Formula, Symmetry, System, Functional, Remark, Result, measured
monoclinic VP4, #12, -, r2SCAN, -, λ 0.237; mean free path of electrons at 300 K 11.61 nm, -
tetragonal Ba3Ti2O7, #139, -, rigid-ion Morse (force field), -, frequency of the lowest Γ-point optical mode (negative values denote imaginary frequencies) 74.88 cm^-1, -
trigonal HfSnS4, #164, 1 + 1 superlattice, PET-MAD-S 1.6+D3(BJ) (machine-learned potential), -, "κl,avg (300 K) 9.934 W/(m·K); in-plane (⊥ c) lattice thermal conductivity at 300 K 14.51 W/(m·K); lattice contribution to the c-axis thermal conductivity at 300 K 0.778 W/(m·K); average lattice thermal conductivity of the isotopically pure crystal at 300 K 10.12 W/(m·K)", -
Cu2InAlSe3S, P1, -, PBEsol, -, vL (polycrystal) 4.565 km s⁻¹; isotropic aggregate VS 2.284 km s⁻¹; θD from the mean sound velocity 273.2 K, -
Sn2TiS3Se3, P3m1, at 0.5 GPa, rVV10, without LO-TO splitting, highest optical phonon frequency at Γ 319 cm^-1, -
monoclinic HgBeZn2S2Se2, #3, +3% shear strain between [001] and [010], evGW@r²SCAN, -, calculated minimum direct energy gap 2.418 eV, -
LiInTe2, P-3m1, +0.75% uniaxial strain along [11-20], LDA, -, "elastic strain energy 0.196 meV atom⁻¹; uniaxial stress (+ tensile, − compressive) 0.400 GPa", -
tetragonal K2CdGeSe4, #82, -, PBEsol, -, calculated minimum direct energy gap 1.522 eV, -
α-Si3N4, #159, +3% biaxial strain in the (11-20) plane, PBEsol, -, static relative permittivity 8.5, "unstrained Si3N4 (α, P31c): static permittivity 7.68 (CVD, at 35 GHz, density 3.15 g/cm3)"
rhombohedral ordered In0.6Al0.4As, #160, at 2 GPa, r²SCANh, -, calculated bandgap energy 1.35 eV, -
orthorhombic AlBNAs, #25, -, HSE06, -, frequency of the lowest Γ-point optical mode (negative values denote imaginary frequencies) 190.9 cm^-1, -
trigonal TaNb2VC4, #156, on the lattice of TaNb2SiC4, WC, -, DOS within ~0.2 eV of EF 0.419 states/eV per atom, -